Computed values

Within r2SCAN, Na<sub>2</sub>Zn(PO<sub>4</sub>)(OH) in P2<sub>1</sub>/c, No. 14 is found to have an electron density of states mass of 0.52 m_e, an effective density of conduction states at 300 K of 9.3e+18 per cm³, a distance to the next conduction band of 1.51 eV, a hole mass of 18 m_e, a hole density of states mass of 20 m_e and an effective density of valence states at 300 K of 2.2e+21 per cm³.
Within r2SCAN, LaC6N9 in Cmcm is found to have an electron density of states mass of 2.1 m_e, an effective density of conduction states at 300 K of 7.6e+19 per cm³, a distance to the next conduction band of 0.05 eV, a hole mass of 11 m_e, a hole density of states mass of 12 m_e and an effective density of valence states at 300 K of 1.1e+21 per cm³.